Calculated properties

| compound | space group | method | volume [Å³ per atom] |
|---|---|---|---|
| TaNbS4 | Pm, monoclinic | rev-vdW-DF2 | 19.4 |
| Ca2HgI4 | R-3m, rhombohedral | r²SCAN+rVV10 | 40.4 |
| CaY2O4 | Fd-3m, cubic | PBEsol | 15.5 |
| Mg4Zr4Pd3Pt5 | Cm, monoclinic | PBEsol | 17.5 |
| ScInTiZnN | Pmmm, orthorhombic | PET-OMat-S (machine-learned potential) | 16.7 |
| Cu10Zn8InSn | I4/mmm, tetragonal | r²SCAN+D3(BJ) | 13.1 |
| Pb3STeSe | C2 | HSE06 | 30.2 |
| Al4NPAs2 | I-42m | r²SCAN0 | 18.1 |
| Nb3TaC3 | Cmcm, orthorhombic | r2SCAN | 12.5 |
| Ca2Ni | Pnma, orthorhombic | PBEsol | 27.7 |
| Na3CrSiCO7 | P2_1/m, monoclinic | PBEsol | 11.5 |
| InGa3N2Sb2 | R3m, rhombohedral | PBEsol | 20.3 |
| UMoN4 | P4/mmm, tetragonal | HSE06 | 10.7 |
| SrMoF6 | Fm-3m, cubic | r2SCAN | 20.8 |
| Sc4Co3Ga | P4/mmm | PBEsol | 15.5 |
| TaNbSi | Fmmm, orthorhombic | PBEsol | 15.9 |